Simulation summary

Compound & System & Theory & Remark & Result \\
\hline
hydroxylated beta-Ga$_{2}$O$_{3}$ (010) surface with 5.8 terminal and 5.8 bridging OH groups per square nanometre & reaction O-H* + InEt3 → O-InEt2* + C2H6 (first ligand exchange), 1.37 nm² cell & r2SCAN+rVV10 & - & Bader charge of the reacting H atom at the transition state 0.47 e; Bader charge of the reacting In atom at the transition state 1.35 e; Bader charge of the reacting C atom at the transition state -0.39 e \\
amorphous Si3N4 with 4.3 NH2 and 4.3 NH per nm² & reaction N-H* + Hf(NEtMe)4 → N-Hf(NEtMe)3* + HNEtMe (Hf(NEtMe)4 = tetrakis(ethylmethylamido)hafnium) at a full inhibitor layer of butanal (bound by butanal → C4H8O*; 0.9 per nm²), 1.16 nm² cell & r2SCAN+rVV10 & one patch of a glass that a learned potential made; the slab has a lower form & Bader charge of the reacting H atom at the transition state 0.48 e; Bader charge of the reacting Hf atom at the transition state 2.44 e \\
amorphous HfO$_{2}$ with 6.7×10¹⁴ OH/cm² & reaction [C6H5N]H* + Hf(NEtMe)4 → [C6H5N]Hf(NEtMe)3* + HNEtMe (Hf(NEtMe)4 = tetrakis(ethylmethylamido)hafnium) at a full inhibitor layer of aniline (bound by aniline + OH* → C6H6N* + H2O; 4.2 per nm²), less one molecule per cell,, 1.19 nm² cell & r2SCAN+rVV10 & one patch of a glass that a learned potential made & Bader charge of the reacting H atom at the transition state 0.48 e; Bader charge of the reacting Hf atom at the transition state 2.38 e \\
wurtzite ZnO(0001) with a bridging hydroxyl coverage of 5.6 OH/nm² & reaction O-H* + Sn(iPr)(NMe2)3 → O-Sn(iPr)(NMe2)2* + HNMe2 (first ligand exchange), 1.08 nm² cell & r2SCAN+rVV10 & the polar slab has an unscreened field & Bader charge of the reacting H atom at the transition state 0.55 e; Bader charge of the reacting Sn atom at the transition state 2.19 e; Bader charge of the reacting N atom at the transition state -1.20 e \\
H-covered (11$\bar{2}$0) surface of 4H-SiC & reaction SiCl2(g) + H* → SiHCl2* (insertion in a surface bond) at a surface Si atom, 1.07 nm² cell & r2SCAN+rVV10 & - & Bader charge of the reacting H atom at the transition state -0.73 e \\
clean (110) surface of tungsten & reaction [C6H5N]H* + Ta(NtBu)(NMe2)3 → [C6H5N]Ta(NtBu)(NMe2)2* + HNMe2 (Ta(NtBu)(NMe2)3 = (tert-butylimido)tris(dimethylamido)tantalum) at a full inhibitor layer of aniline (bound by aniline → C6H6N* + ½ H2; 2.0 per nm²), 1.48 nm² cell & r2SCAN+rVV10 & - & Bader charge of the reacting H atom at the transition state 0.46 e; Bader charge of the reacting Ta atom at the transition state 2.54 e \\
model native oxide of Cu: Cu$_{2}$O(100), bridging OH coverage 5.6 per nm² & reaction O-H* + AlMe2(OiPr) → O-AlMe2* + iPrOH (AlMe2(OiPr) = isopropoxodimethylaluminium), 1.43 nm² cell & r2SCAN+rVV10 & - & Bader charge of the reacting H atom at the transition state 0.61 e; Bader charge of the reacting Al atom at the transition state 2.45 e \\
clean (111) surface of copper & reaction nPrCOOH → C4H7O2* + H* (by O-H scission; nPrCOOH = butanoic acid), 0.88 nm² cell & r2SCAN+rVV10 & - & Bader charge of the reacting H atom at the transition state 0.07 e \\
amorphous Al$_{2}$O$_{3}$ with 7.2×10¹⁴ OH/cm² & reaction O-H* + MoO2Cl2 → O-MoO2Cl* + HCl at a full inhibitor layer of 1-octanethiol (bound by OctSH + OH* → C8H17S* + H2O; 4.5 per nm²), less one molecule per cell,, 1.11 nm² cell & r2SCAN+rVV10 & one patch of a glass that a learned potential made; the slab has a lower form & Bader charge of the reacting H atom at the transition state 0.62 e; Bader charge of the reacting Mo atom at the transition state 2.65 e; Bader charge of the reacting Cl atom at the transition state -0.71 e \\
amorphous SiO$_{2}$ with 4.1×10¹⁴ OH/cm² & reaction O-H* + RuO4 → O-RuO3(OH)* at a full inhibitor layer of CF3COOH (bound by CF3COOH + OH* → C2O2F3* + H2O; 3.4 per nm²), less one molecule per cell,, 1.45 nm² cell & r2SCAN+rVV10 & one patch of a glass that a learned potential made; the slab has a lower form & Bader charge of the reacting H atom at the transition state 0.65 e; Bader charge of the reacting Ru atom at the transition state 2.45 e \\
OH-terminated a-MoO$_{3}$ (4.1 OH/nm²) as a model for molybdenum native oxide & reaction O-H* + Mo(cht)(CO)3 → O-Mo(CO)3(cht·H)* (Mo(cht)(CO)3 = tricarbonyl(cycloheptatriene)molybdenum), 1.46 nm² cell & r2SCAN+rVV10 & its electronic state is in doubt; one patch of a glass that a learned potential made & Bader charge of the reacting H atom at the transition state 0.42 e; Bader charge of the reacting Mo atom at the transition state 1.53 e; Bader charge of the reacting C atom at the transition state -0.15 e \\
AlN(10$\bar{1}$0) with full NH$_{2}$ coverage of the surface Al sites and full H coverage of the surface N sites (one per site) & reaction N-H* + Hf(NMe2)4 → N-Hf(NMe2)3* + HNMe2 (first ligand exchange), 0.93 nm² cell & r2SCAN+rVV10 & crowded by its periodic images & Bader charge of the reacting H atom at the transition state 0.47 e; Bader charge of the reacting Hf atom at the transition state 2.52 e \\